Calculated properties

amorphous InGaZnO4 (cooled at 270 K/ps), O atom (bonded to 3 In, 1 Ga and 1 Zn; to 2 In, 1 Ga and 1 Zn without the defect; 3.11 Å from the defect) at an O vacancy holding two H (charge 0; as two H on metals; the missing O was bonded to 1 In, 1 Ga and 2 Zn; nearest metals Ga at 1.9 Å, Zn at 2.1 Å, Zn at 3.1 Å, In at 3.3 Å and In at 3.4 Å) by LAK on r2SCAN geometries (remark: such values missed their lab check; a learned potential made the glass; includes a lasting rearrangement of the glass; the sign means little, as η is near 1) => ¹⁷O quadrupole coupling constant (C_Q) 1.26 MHz